Calculated properties

With a mean-field microkinetic model on RPBE//rev-vdW-DF2 (worse than guessing on published processes), we obtain for thermal ALD of Ru on Ru(10-11) with a Ru(PhEt)(1,3-chd) dose, an O3 dose and a H2 dose in sequence (doses: 10 Pa for 2 s then 100 Pa for 10 s then 100 Pa for 10 s, with 5 s purges, PhEt: ethylbenzene, chd: 1,3-cyclohexadiene) (remark: this model missed its lab check; the model has no sink for the precursor's carbon, so any that stays limits growth; saturation is unsure, as dense layers rebuild the surface; etching; that may be false, as this functional puts deposition too far uphill; etching may be this functional's error) a net Ru growth per cycle at 400 °C of -0.43 atoms/nm².